Relaxed structures from a DFT study of F on C's site at the C core of the Lomer edge dislocation in SiC (F-43m)

They can include metastable forms and reference structures, such as a clean host or a free molecule. Learned potentials proposed many of the starting structures, and made any amorphous part.

The defect in the dipole's cell (C279FSi280, charge +3), relaxed in r2SCAN:
560
Lattice="15.3561 -15.482 -1.5404 15.3562 15.482 1.5401 0 0 12.3218" pbc="T T T"
Si 15.311 -13.822 -0.001
C 13.913 -12.655 -0.001
C 16.962 -12.731 -0.001
Si 18.815 -9.457 -0.001
Si 15.742 -9.4 -0.001
Si 12.738 -9.313 -0.001
Si 9.732 -9.195 0
C 20.428 -8.364 -0.001
C 14.278 -8.262 -0.001
C 17.312 -8.308 -0.001
C 8.19 -8.189 -0.001
C 11.274 -8.201 -0.001
Si 6.652 -5.156 0
Si 9.728 -5.156 0
Si 25.463 -5.158 -0.001
Si 12.735 -5.069 -0.001
Si 15.725 -4.991 -0.001
Si 18.787 -4.962 -0.001
Si 21.798 -5.019 -0.001
C 8.19 -4.172 0
C 5.179 -4.055 0
C 11.2 -4.055 0
C 14.168 -3.904 -0.001
C 17.215 -3.86 -0.001
F 23.197 -3.945 0
C 20.341 -3.797 -0.001
C 26.739 -3.794 -0.001
Si 7.039 -1.038 0
Si 9.34 -1.038 0
Si 4.175 -0.679 0
Si 12.204 -0.68 -0.001
Si 1.123 -0.585 0
Si 15.256 -0.586 -0.001
Si 18.36 -0.516 -0.001
Si 28.73 -0.515 -0.001
Si 21.555 -0.315 -0.001
Si 25.534 -0.315 -0.001
C 15.06 -14.911 1.539
Si 14.073 -11.561 1.54
Si 17.117 -11.638 1.54
C 18.756 -10.567 1.541
C 15.663 -10.492 1.54
C 12.68 -10.37 1.54
Si 8.19 -7.175 1.54
Si 11.274 -7.18 1.54
Si 14.285 -7.194 1.54
Si 17.314 -7.201 1.541
Si 20.407 -7.238 1.55
C 6.643 -6.171 1.54
C 9.737 -6.171 1.54
C 12.781 -6.114 1.54
C 15.789 -6.081 1.54
C 18.865 -6.08 1.541
C 21.983 -6.053 1.545
Si 8.19 -3.171 1.54
Si 5.252 -3.014 1.54
Si 11.127 -3.014 1.54
Si 14.043 -2.822 1.54
Si 17.096 -2.76 1.542
C 6.772 -2.045 1.54
C 9.607 -2.045 1.54
C 3.926 -1.758 1.54
C 12.452 -1.758 1.54
C 15.474 -1.672 1.54
C 18.576 -1.615 1.539
C 28.512 -1.618 1.539
C 21.789 -1.458 1.549
C 25.295 -1.466 1.543
Si 6.229 1.429 1.54
Si 10.148 1.429 1.54
Si 3.043 1.592 1.54
Si 13.337 1.591 1.54
Si 16.426 1.658 1.54
Si 19.443 1.768 1.54
Si 27.649 1.769 1.54
Si 22.257 2.11 1.544
Si 24.835 2.11 1.543
C 8.189 2.405 1.54
C 4.774 2.651 1.54
C 11.604 2.651 1.54
C 14.774 2.75 1.539
C 17.823 2.826 1.539
C 20.703 3.056 1.54
C 26.389 3.056 1.54
C 23.546 3.337 1.541
Si 6.614 5.922 1.54
Si 9.761 5.919 1.54
Si 12.928 6.015 1.54
Si 15.998 6.078 1.54
Si 19 6.167 1.54
Si 22.005 6.286 1.54
C 8.191 7.097 1.54
C 11.314 7.11 1.54
C 14.427 7.17 1.54
C 17.459 7.218 1.54
C 20.463 7.28 1.54
Si 19.002 10.412 1.54
Si 12.973 10.503 1.54
Si 16.015 10.487 1.54
C 14.52 11.623 1.54
C 17.566 11.577 1.54
Si 20.247 -2.674 1.553
Si 26.838 -2.67 1.563
Si 23.534 -2.248 1.852
C 23.547 -3.676 3.049
Si 15.314 -13.821 3.08
C 13.916 -12.653 3.08
C 16.964 -12.73 3.08
Si 18.818 -9.454 3.083
Si 15.744 -9.399 3.08
Si 12.739 -9.312 3.08
Si 9.733 -9.195 3.08
C 20.429 -8.363 3.086
C 14.279 -8.262 3.08
C 17.313 -8.307 3.081
C 8.19 -8.188 3.08
C 11.275 -8.201 3.08
Si 6.652 -5.157 3.08
Si 9.728 -5.156 3.08
Si 12.736 -5.068 3.08
Si 15.728 -4.989 3.081
Si 18.808 -4.954 3.083
Si 21.94 -4.88 3.082
Si 25.151 -4.87 3.087
C 8.19 -4.173 3.08
C 5.179 -4.055 3.08
C 11.2 -4.055 3.08
C 14.169 -3.904 3.08
C 17.219 -3.86 3.08
C 20.34 -3.789 3.082
C 26.754 -3.79 3.084
Si 7.039 -1.038 3.08
Si 9.34 -1.038 3.08
Si 4.177 -0.679 3.081
Si 12.202 -0.679 3.08
Si 1.127 -0.584 3.081
Si 15.253 -0.585 3.081
Si 18.352 -0.514 3.083
Si 28.739 -0.513 3.083
Si 21.523 -0.311 3.114
Si 25.564 -0.313 3.114
C 5.894 0.376 3.08
C 10.485 0.376 3.08
C 2.794 0.511 3.08
C 13.585 0.512 3.08
C 16.675 0.571 3.08
C 19.764 0.675 3.082
C 27.327 0.674 3.081
C 22.727 1.085 3.083
C 24.363 1.084 3.082
Si 8.188 3.563 3.081
Si 11.478 3.749 3.081
Si 4.901 3.752 3.081
Si 14.621 3.84 3.081
Si 17.665 3.919 3.08
Si 20.612 4.113 3.081
Si 26.482 4.114 3.081
Si 23.547 4.307 3.082
C 6.595 4.777 3.081
C 9.784 4.776 3.081
C 12.982 4.912 3.082
C 16.075 4.988 3.08
C 19.056 5.111 3.08
C 22.015 5.278 3.08
C 25.078 5.279 3.08
Si 8.181 8.235 3.076
Si 11.351 8.219 3.097
Si 14.432 8.274 3.083
Si 17.454 8.286 3.08
Si 20.463 8.302 3.08
C 9.759 9.421 3.094
C 12.877 9.396 3.083
C 15.949 9.399 3.08
C 18.956 9.367 3.08
Si 14.639 12.724 3.085
Si 17.692 12.66 3.081
C 16.259 13.809 3.08
C 15.065 -14.909 4.62
Si 14.074 -11.56 4.62
Si 17.119 -11.637 4.621
C 18.757 -10.565 4.622
C 15.664 -10.491 4.621
C 12.681 -10.369 4.62
Si 8.19 -7.175 4.62
Si 11.275 -7.179 4.62
Si 14.287 -7.193 4.62
Si 17.319 -7.196 4.621
Si 20.427 -7.21 4.621
Si 23.544 -7.211 4.62
C 6.642 -6.171 4.62
C 9.738 -6.171 4.62
C 12.782 -6.114 4.62
C 15.791 -6.081 4.62
C 18.869 -6.076 4.621
C 21.993 -6.028 4.616
Si 8.19 -3.171 4.62
Si 5.253 -3.015 4.62
Si 11.126 -3.014 4.62
Si 14.042 -2.822 4.621
Si 17.093 -2.759 4.622
Si 20.245 -2.661 4.626
Si 26.848 -2.658 4.629
C 6.773 -2.046 4.62
C 9.606 -2.045 4.62
C 3.929 -1.758 4.62
C 12.45 -1.758 4.62
C 15.47 -1.671 4.62
C 18.564 -1.611 4.621
C 28.529 -1.611 4.621
C 21.768 -1.465 4.624
C 25.325 -1.466 4.625
Si 6.231 1.43 4.621
Si 10.147 1.429 4.621
Si 3.045 1.593 4.621
Si 13.335 1.592 4.621
Si 16.423 1.659 4.621
Si 19.438 1.771 4.625
Si 27.654 1.772 4.625
Si 22.258 2.109 4.626
Si 24.835 2.109 4.626
C 8.189 2.406 4.621
C 4.776 2.652 4.621
C 11.603 2.652 4.621
C 14.772 2.751 4.621
C 17.82 2.829 4.62
C 20.702 3.056 4.621
C 26.39 3.056 4.62
C 23.546 3.338 4.621
Si 6.618 5.93 4.622
Si 9.756 5.927 4.623
Si 12.923 6.021 4.625
Si 15.996 6.08 4.621
Si 18.998 6.168 4.62
Si 22.005 6.287 4.62
C 8.19 7.108 4.621
C 11.309 7.113 4.632
C 14.425 7.172 4.622
C 17.458 7.219 4.62
C 20.462 7.28 4.62
Si 19.001 10.413 4.62
Si 12.931 10.528 4.628
Si 16.01 10.492 4.622
C 14.518 11.621 4.621
C 17.567 11.577 4.62
Si 23.545 -2.488 4.659
Si 15.314 -13.821 6.16
C 13.916 -12.653 6.161
C 16.965 -12.73 6.161
Si 15.745 -9.398 6.161
Si 18.823 -9.448 6.16
Si 12.74 -9.312 6.16
Si 9.733 -9.195 6.16
C 20.435 -8.352 6.16
C 14.28 -8.262 6.161
C 17.315 -8.306 6.16
C 8.19 -8.188 6.161
C 11.275 -8.201 6.161
Si 6.652 -5.157 6.16
Si 9.728 -5.157 6.16
Si 12.736 -5.069 6.16
Si 15.729 -4.989 6.16
Si 18.813 -4.95 6.16
Si 21.954 -4.88 6.16
Si 25.136 -4.878 6.16
C 8.19 -4.173 6.16
C 5.179 -4.056 6.16
C 11.2 -4.055 6.16
C 14.169 -3.905 6.16
C 17.218 -3.86 6.16
C 20.341 -3.788 6.16
C 26.752 -3.788 6.16
C 23.546 -3.69 6.16
Si 7.04 -1.038 6.16
Si 9.34 -1.038 6.16
Si 4.178 -0.679 6.161
Si 12.201 -0.679 6.16
Si 1.129 -0.583 6.161
Si 15.252 -0.585 6.161
Si 18.351 -0.511 6.16
Si 28.743 -0.509 6.16
Si 21.537 -0.335 6.16
Si 25.556 -0.334 6.16
C 5.895 0.376 6.161
C 10.484 0.376 6.161
C 2.796 0.512 6.161
C 13.584 0.512 6.161
C 16.672 0.573 6.161
C 19.763 0.676 6.16
C 27.33 0.677 6.16
C 22.728 1.08 6.16
C 24.364 1.08 6.16
Si 8.188 3.567 6.162
Si 4.903 3.754 6.161
Si 11.475 3.752 6.162
Si 14.618 3.843 6.162
Si 17.663 3.92 6.161
Si 20.611 4.114 6.16
Si 26.482 4.114 6.16
Si 23.547 4.308 6.16
C 6.597 4.78 6.162
C 9.782 4.78 6.162
C 12.978 4.915 6.164
C 16.072 4.99 6.161
C 19.055 5.112 6.161
C 22.014 5.279 6.16
C 25.079 5.279 6.16
Si 11.308 8.274 6.164
Si 14.418 8.284 6.162
Si 17.45 8.287 6.161
Si 20.462 8.302 6.16
C 12.868 9.405 6.161
C 15.945 9.4 6.16
C 18.954 9.367 6.16
C 9.743 9.456 6.154
Si 14.644 12.724 6.163
Si 17.695 12.66 6.161
C 16.266 13.81 6.161
C 15.061 -14.911 7.701
Si 14.073 -11.56 7.701
Si 17.118 -11.637 7.7
C 18.757 -10.565 7.699
C 15.663 -10.491 7.701
C 12.681 -10.37 7.701
Si 8.19 -7.175 7.701
Si 11.275 -7.179 7.701
Si 14.287 -7.193 7.701
Si 17.319 -7.196 7.7
Si 20.427 -7.21 7.699
Si 23.544 -7.211 7.701
C 6.643 -6.171 7.701
C 9.737 -6.171 7.701
C 12.782 -6.114 7.701
C 15.791 -6.081 7.701
C 18.869 -6.075 7.7
C 21.993 -6.028 7.705
Si 8.19 -3.171 7.701
Si 5.253 -3.015 7.7
Si 11.126 -3.014 7.701
Si 14.042 -2.822 7.7
Si 17.093 -2.759 7.699
Si 20.245 -2.661 7.694
Si 26.848 -2.658 7.692
Si 23.545 -2.488 7.662
C 6.773 -2.046 7.701
C 9.606 -2.046 7.701
C 3.929 -1.758 7.701
C 12.45 -1.758 7.7
C 15.47 -1.671 7.7
C 18.564 -1.611 7.7
C 28.529 -1.611 7.7
C 21.768 -1.465 7.697
C 25.325 -1.466 7.696
Si 6.232 1.43 7.701
Si 10.146 1.429 7.701
Si 3.045 1.593 7.701
Si 13.334 1.592 7.701
Si 16.423 1.659 7.7
Si 19.438 1.771 7.696
Si 27.654 1.772 7.696
Si 22.257 2.109 7.695
Si 24.835 2.109 7.695
C 8.189 2.406 7.701
C 4.777 2.652 7.701
C 11.602 2.652 7.701
C 14.771 2.751 7.701
C 17.82 2.829 7.701
C 20.702 3.056 7.7
C 26.39 3.056 7.7
C 23.546 3.338 7.699
Si 6.621 5.939 7.701
Si 9.756 5.939 7.701
Si 12.913 6.033 7.701
Si 15.992 6.082 7.701
Si 18.997 6.169 7.701
Si 22.004 6.287 7.701
C 8.19 7.116 7.701
C 11.301 7.13 7.701
C 14.422 7.175 7.701
C 17.456 7.219 7.701
C 20.461 7.281 7.701
Si 19.001 10.413 7.701
Si 12.924 10.532 7.701
Si 16.008 10.492 7.701
C 14.518 11.621 7.701
C 17.567 11.577 7.701
Si 15.311 -13.822 9.241
C 13.913 -12.655 9.241
C 16.962 -12.731 9.241
Si 18.817 -9.454 9.238
Si 15.743 -9.399 9.24
Si 12.739 -9.313 9.241
Si 9.732 -9.195 9.241
C 20.429 -8.363 9.235
C 14.279 -8.262 9.241
C 17.313 -8.307 9.24
C 8.19 -8.189 9.241
C 11.274 -8.201 9.241
Si 6.652 -5.157 9.241
Si 9.728 -5.156 9.241
Si 12.736 -5.068 9.241
Si 15.728 -4.989 9.24
Si 18.808 -4.954 9.237
Si 21.94 -4.88 9.239
Si 25.151 -4.87 9.234
C 8.19 -4.173 9.241
C 5.179 -4.055 9.241
C 11.2 -4.055 9.241
C 14.169 -3.904 9.241
C 17.219 -3.86 9.241
C 20.34 -3.789 9.238
C 26.754 -3.79 9.237
Si 7.039 -1.038 9.241
Si 9.34 -1.038 9.241
Si 4.177 -0.679 9.241
Si 12.202 -0.679 9.241
Si 1.127 -0.584 9.24
Si 15.253 -0.585 9.24
Si 18.352 -0.514 9.238
Si 28.739 -0.513 9.237
Si 21.523 -0.311 9.207
Si 25.565 -0.313 9.206
C 5.894 0.376 9.241
C 10.485 0.376 9.241
C 2.794 0.511 9.241
C 13.585 0.511 9.241
C 16.674 0.571 9.241
C 19.763 0.675 9.239
C 27.327 0.674 9.24
C 22.727 1.085 9.238
C 24.363 1.084 9.238
Si 8.188 3.567 9.24
Si 4.903 3.754 9.24
Si 11.475 3.752 9.24
Si 14.619 3.842 9.24
Si 17.664 3.919 9.241
Si 20.611 4.113 9.24
Si 26.482 4.114 9.24
Si 23.546 4.307 9.239
C 6.597 4.78 9.24
C 9.782 4.78 9.239
C 12.979 4.914 9.238
C 16.073 4.989 9.241
C 19.056 5.112 9.241
C 22.014 5.278 9.241
C 25.078 5.279 9.241
Si 11.308 8.274 9.237
Si 14.418 8.284 9.239
Si 17.451 8.287 9.241
Si 20.462 8.302 9.241
C 12.868 9.405 9.24
C 15.945 9.4 9.241
C 18.954 9.367 9.241
C 9.743 9.456 9.248
Si 14.644 12.724 9.239
Si 17.695 12.66 9.24
C 16.266 13.81 9.241
C 23.547 -3.676 9.271
Si 23.534 -2.248 10.468
C 15.055 -14.913 10.781
Si 14.072 -11.561 10.781
Si 17.116 -11.638 10.78
C 18.755 -10.567 10.78
C 15.662 -10.492 10.781
C 12.68 -10.37 10.781
Si 8.19 -7.175 10.781
Si 11.274 -7.18 10.781
Si 14.285 -7.194 10.781
Si 17.314 -7.201 10.78
Si 20.407 -7.238 10.771
C 6.643 -6.171 10.781
C 9.737 -6.171 10.781
C 12.781 -6.114 10.781
C 15.789 -6.081 10.781
C 18.865 -6.079 10.78
C 21.982 -6.052 10.775
Si 8.19 -3.171 10.781
Si 5.252 -3.014 10.781
Si 11.127 -3.014 10.781
Si 14.043 -2.822 10.781
Si 17.096 -2.76 10.779
Si 20.247 -2.674 10.768
Si 26.838 -2.67 10.757
C 6.772 -2.045 10.781
C 9.607 -2.045 10.781
C 3.926 -1.758 10.781
C 12.452 -1.758 10.781
C 15.474 -1.672 10.781
C 18.576 -1.615 10.781
C 28.512 -1.618 10.782
C 21.789 -1.458 10.772
C 25.295 -1.466 10.778
Si 6.23 1.43 10.781
Si 10.148 1.429 10.781
Si 3.043 1.593 10.781
Si 13.336 1.591 10.78
Si 16.425 1.658 10.781
Si 19.443 1.768 10.781
Si 27.649 1.77 10.781
Si 22.257 2.11 10.777
Si 24.835 2.11 10.777
C 8.189 2.406 10.78
C 4.775 2.652 10.78
C 11.604 2.651 10.78
C 14.774 2.75 10.78
C 17.823 2.826 10.781
C 20.702 3.056 10.78
C 26.389 3.056 10.78
C 23.546 3.337 10.78
Si 6.618 5.93 10.779
Si 9.757 5.927 10.778
Si 12.923 6.021 10.776
Si 15.996 6.08 10.78
Si 18.999 6.168 10.781
Si 22.005 6.286 10.781
C 8.19 7.108 10.781
C 11.309 7.113 10.77
C 14.425 7.171 10.779
C 17.458 7.219 10.781
C 20.462 7.28 10.781
Si 19.001 10.413 10.781
Si 12.931 10.528 10.774
Si 16.01 10.492 10.779
C 14.518 11.621 10.781
C 17.567 11.577 10.781
C 5.893 0.376 12.321
C 10.486 0.376 12.321
C 2.791 0.51 12.321
C 13.587 0.511 12.321
C 16.679 0.57 12.321
C 19.777 0.668 12.321
C 27.314 0.668 12.321
C 22.733 1.091 12.321
C 24.357 1.09 12.321
Si 8.188 3.563 12.321
Si 11.478 3.749 12.32
Si 4.9 3.751 12.321
Si 14.622 3.84 12.32
Si 17.666 3.918 12.321
Si 20.612 4.112 12.321
Si 26.481 4.113 12.321
Si 23.547 4.306 12.321
C 6.595 4.777 12.32
C 9.784 4.776 12.32
C 12.982 4.912 12.319
C 16.075 4.988 12.321
C 19.057 5.111 12.321
C 22.015 5.278 12.321
C 25.078 5.278 12.321
Si 8.181 8.235 12.325
Si 11.351 8.219 12.305
Si 14.432 8.274 12.319
Si 17.455 8.285 12.321
Si 20.463 8.302 12.321
C 9.759 9.421 12.308
C 12.877 9.396 12.318
C 15.949 9.399 12.321
C 18.956 9.367 12.321
Si 14.639 12.724 12.316
Si 17.692 12.66 12.32
C 16.259 13.809 12.321
